Within r2SCAN meta-GGA, monoclinic RbH2PO4 in P21/c is found to have a number of 2p electrons per oxygen atom in filled states of 5.1 and an occupied O 2p band center relative to the valence band maximum of -2.58 eV.
D022-scandium trialuminide was studied in r2SCAN meta-GGA, where its number of 3d electrons per scandium atom in filled states equals 2.1, its normalized first moment of the occupied Sc 3d projected density of states about E_F equals -1.65 eV, its number of 3p electrons per aluminum atom in filled states equals 2.2 and its normalized first moment of the occupied Al 3p projected density of states about E_F equals -3.18 eV.
Within r2SCAN+rVV10, TlLiTeSe3 in Cmcm, #63 is found to have a number of 6s electrons per thallium atom in filled states of 1.9, a normalized first moment of the occupied Tl 6s projected density of states about E_F of -4.42 eV, a number of 6p electrons per thallium atom in filled states of 1.0, a number of 5s electrons per tellurium atom in filled states of 1.9, a normalized first moment of the occupied Te 5s projected density of states about E_F of -11.44 eV and a number of 5p electrons per tellurium atom in filled states of 3.2.
Within r2SCAN+rVV10, UHSeI in R3m, #160 is found to have a number of 6d electrons per uranium atom in filled states of 2.6, a number of 5f electrons per uranium atom in filled states of 2.9, an occupied U 5f band center relative to the valence band maximum of -0.76 eV, a number of 1s electrons per hydrogen atom in filled states of 1.0, an occupied H 1s band center relative to the valence band maximum of -3.96 eV and a number of 4p electrons per selenium atom in filled states of 4.3.
Within r2SCAN meta-GGA, Cu3NaO2 in Ibam, #72 is found to have a number of 3d electrons per copper atom in filled states of 9.6, an occupied Cu 3d band center relative to the valence band maximum of -2.12 eV, a number of 2p electrons per oxygen atom in filled states of 5.2 and an occupied O 2p band center relative to the valence band maximum of -5.06 eV.
FeTi4Ge3 in I4/mcm, #140 was studied in r2SCAN meta-GGA, where its number of 4p electrons per germanium atom in filled states equals 3.2 and its normalized first moment of the occupied Ge 4p projected density of states about E_F equals -3.44 eV.
Cd2KRb2Cl7 in I4/mmm, #139 was studied in r2SCAN+rVV10, where its number of 4p electrons per rubidium atom in filled states equals 6.0, its occupied Rb 4p band center relative to the valence band maximum equals -8.84 eV, its number of 3p electrons per potassium atom in filled states equals 6.0, its occupied K 3p band center relative to the valence band maximum equals -11.81 eV, its number of 4d electrons per cadmium atom in filled states equals 10 and its occupied Cd 4d band center relative to the valence band maximum equals -6.64 eV.
Within r2SCAN meta-GGA, VTiCP in P-6m2, #187 is found to have a number of 3d electrons per titanium atom in filled states of 2.9, a normalized first moment of the occupied Ti 3d projected density of states about E_F of -2.92 eV, a number of 3d electrons per vanadium atom in filled states of 3.9, a normalized first moment of the occupied V 3d projected density of states about E_F of -2.79 eV, a number of 2p electrons per carbon atom in filled states of 3.3 and a normalized first moment of the occupied C 2p projected density of states about E_F of -3.85 eV.
Zr4ZnN2S in P-6m2, #187 was studied in r2SCAN meta-GGA, where its number of 3d electrons per zinc atom in filled states equals 9.9, its normalized first moment of the occupied Zn 3d projected density of states about E_F equals -6.95 eV, its number of 4d electrons per zirconium atom in filled states equals 2.8, its normalized first moment of the occupied Zr 4d projected density of states about E_F equals -3.06 eV, its number of 2p electrons per nitrogen atom in filled states equals 4.1 and its normalized first moment of the occupied N 2p projected density of states about E_F equals -5.40 eV.
C8H4MnO4 in P2/c, #13 was studied in r2SCAN+rVV10, where its number of 3d electrons per manganese atom in filled states equals 5.2, its occupied Mn 3d band center relative to the valence band maximum equals -1.61 eV, its number of 1s electrons per hydrogen atom in filled states equals 0.7, its occupied H 1s band center relative to the valence band maximum equals -6.64 eV, its number of 2p electrons per carbon atom in filled states equals 2.5 and its occupied C 2p band center relative to the valence band maximum equals -5.78 eV.
MnCuO2 in C2/m, #12 was studied in r2SCAN+U, where its number of 3d electrons per copper atom in filled states equals 9.6, its occupied Cu 3d band center relative to the valence band maximum equals -1.63 eV, its number of 3d electrons per manganese atom in filled states equals 4.9, its occupied Mn 3d band center relative to the valence band maximum equals -4.25 eV, its number of 2p electrons per oxygen atom in filled states equals 5.1 and its occupied O 2p band center relative to the valence band maximum equals -4.75 eV.
In3Pt4Y2Ge in P-4m2, #115 was studied in r2SCAN meta-GGA, where its number of 4d electrons per yttrium atom in filled states equals 1.9, its normalized first moment of the occupied Y 4d projected density of states about E_F equals -2.65 eV, its number of 5d electrons per platinum atom in filled states equals 9.0, its normalized first moment of the occupied Pt 5d projected density of states about E_F equals -3.43 eV, its number of 5s electrons per indium atom in filled states equals 1.2 and its normalized first moment of the occupied In 5s projected density of states about E_F equals -6.40 eV.
Within r2SCAN meta-GGA, YLaSi in I4/mmm, #139 is found to have a number of 5d electrons per lanthanum atom in filled states of 2.1, a normalized first moment of the occupied La 5d projected density of states about E_F of -1.48 eV, a number of 4f electrons per lanthanum atom in filled states of 0.1, a normalized first moment of the occupied La 4f projected density of states about E_F of -1.21 eV, a number of 4d electrons per yttrium atom in filled states of 2.0 and a normalized first moment of the occupied Y 4d projected density of states about E_F of -1.63 eV.
Within r2SCAN+rVV10, HfRbCsBr6 in P-31c, #163 is found to have a number of 5p electrons per cesium atom in filled states of 6.0, an occupied Cs 5p band center relative to the valence band maximum of -6.69 eV, a number of 4p electrons per rubidium atom in filled states of 6.0, an occupied Rb 4p band center relative to the valence band maximum of -9.23 eV, a number of 5d electrons per hafnium atom in filled states of 2.5 and a number of 4p electrons per bromine atom in filled states of 5.5.
InNa5Ge2 in P21/m, #11 was studied in r2SCAN meta-GGA, where its number of 4p electrons per germanium atom in filled states equals 3.6 and its occupied Ge 4p band center relative to the valence band maximum equals -1.21 eV.
MnIF in P21/c, #14 was studied in r2SCAN+U+rVV10, where its number of 3d electrons per manganese atom in filled states equals 5.2, its occupied Mn 3d band center relative to the valence band maximum equals -3.09 eV, its number of 5p electrons per iodine atom in filled states equals 5.5, its occupied I 5p band center relative to the valence band maximum equals -1.55 eV, its number of 2p electrons per fluorine atom in filled states equals 5.7 and its occupied F 2p band center relative to the valence band maximum equals -5.10 eV.
Zr4HfSc3 in Pmm2, #25 was studied in r2SCAN meta-GGA, where its number of 3d electrons per scandium atom in filled states equals 1.9, its normalized first moment of the occupied Sc 3d projected density of states about E_F equals -1.01 eV, its number of 5d electrons per hafnium atom in filled states equals 3.2, its normalized first moment of the occupied Hf 5d projected density of states about E_F equals -1.34 eV, its number of 4d electrons per zirconium atom in filled states equals 3.1 and its normalized first moment of the occupied Zr 4d projected density of states about E_F equals -1.21 eV.
Within r2SCAN+rVV10, KRb2H3 in Immm, #71 is found to have a number of 4p electrons per rubidium atom in filled states of 6.0, an occupied Rb 4p band center relative to the valence band maximum of -10.40 eV, a number of 3p electrons per potassium atom in filled states of 6.0, an occupied K 3p band center relative to the valence band maximum of -13.10 eV, a number of 1s electrons per hydrogen atom in filled states of 1.6 and an occupied H 1s band center relative to the valence band maximum of -0.45 eV.
ReSe2Cl12 in Fdd2, #43 was studied in r2SCAN+rVV10, where its number of 5d electrons per rhenium atom in filled states equals 5.0, its occupied Re 5d band center relative to the valence band maximum equals -2.98 eV, its number of 4p electrons per selenium atom in filled states equals 3.0, its number of 3p electrons per chlorine atom in filled states equals 5.2 and its occupied Cl 3p band center relative to the valence band maximum equals -2.97 eV.
Within r2SCAN+rVV10, C26H26O8 in P-1 is found to have a number of 2p electrons per carbon atom in filled states of 2.7, an occupied C 2p band center relative to the valence band maximum of -4.33 eV, a number of 1s electrons per hydrogen atom in filled states of 0.7, an occupied H 1s band center relative to the valence band maximum of -4.99 eV, a number of 2p electrons per oxygen atom in filled states of 4.6 and an occupied O 2p band center relative to the valence band maximum of -3.44 eV.
YbTl3Cl6 in P21/c, #14 was studied in r2SCAN+rVV10, where its number of 6s electrons per thallium atom in filled states equals 1.9, its occupied Tl 6s band center relative to the valence band maximum equals -2.83 eV, its number of 6p electrons per thallium atom in filled states equals 0.7, its number of 5d electrons per ytterbium atom in filled states equals 1.9, its number of 4f electrons per ytterbium atom in filled states equals 13.1 and its occupied Yb 4f band center relative to the valence band maximum equals -1.74 eV.
Within r2SCAN+rVV10, C12H12N2S2 in P21/c, #14 is found to have a number of 2p electrons per carbon atom in filled states of 2.8, an occupied C 2p band center relative to the valence band maximum of -5.06 eV, a number of 1s electrons per hydrogen atom in filled states of 0.7, an occupied H 1s band center relative to the valence band maximum of -5.72 eV, a number of 2p electrons per nitrogen atom in filled states of 3.6 and an occupied N 2p band center relative to the valence band maximum of -3.45 eV.
Within r2SCAN+rVV10, Na3CaIn3Cl8 in R-3m is found to have a number of 5s electrons per indium atom in filled states of 1.9, an occupied In 5s band center relative to the valence band maximum of -2.00 eV, a number of 5p electrons per indium atom in filled states of 0.8, a number of 3p electrons per chlorine atom in filled states of 5.6 and an occupied Cl 3p band center relative to the valence band maximum of -2.45 eV.
PdNiBi2O6 in P21/c, #14 was studied in r2SCAN+U, where its number of 6s electrons per bismuth atom in filled states equals 1.8, its occupied Bi 6s band center relative to the valence band maximum equals -8.62 eV, its number of 6p electrons per bismuth atom in filled states equals 1.3, its occupied Bi 6p band center relative to the valence band maximum equals -4.12 eV, its number of 3d electrons per nickel atom in filled states equals 8.2 and its occupied Ni 3d band center relative to the valence band maximum equals -3.53 eV.